[r²SCAN] glassy InGaZnO₄, Zn atom (bonded to 4 O; 3.27 Å from the defect) at an O vacancy holding two H (charge 0; as two H on metals; the missing O was bonded to 2 Ga and 1 Zn; nearest metals Ga at 1.9 Å, Zn at 2.1 Å, Ga at 2.5 Å, Ga at 3.1 Å and Zn at 3.4 Å) (remark: not checked against measurements; a learned potential made the glass; with the core hole its sign may differ): ΔE_B(Zn 1s, initial state) with respect to the pristine-film Zn average = -0.34 eV, initial-state ΔBE(Zn 1s) vs. the same atom without the defect = -0.08 eV